Computed values

TiS2 in Pnma by DFT-PBE → ρ 3.88 g cm⁻³, energy above the convex hull of competing phases 285 meV per atom, cohesive energy 4.82 eV atom⁻¹, electronic density of states at the Fermi level N(EF) 0.09 per eV per atom; vs observed: TiS2 (P-3m1): density = 3.28 g/cm³, cohesive energy = 4.94 eV per atom (heats of formation)
UMgGa in P-62m by DFT-r2SCAN (remark: the magnetic order is undecided) → highest magnetic moment on any atom 2.65 μ_B, abs(P(EF)) 67 %